Simulation summary

## PF₃ adsorbate on the Si-terminated (011) surface of PtSi (axis setting b < a < c) precovered with 12.7 Pt atoms per nm², 1.58 nm² of surface per periodic cell
rev-vdW-DF2 results
remark: the surface itself rearranges; the layer rearranges into a lower form than its reference; an adsorbed state may be short-lived; the layer has a lower arrangement that the search missed; the layer is metastable
nearest surface Pt distance from adsorbate P: 2.21 Å
maximum F-P bond length within the adsorbate: 1.59 Å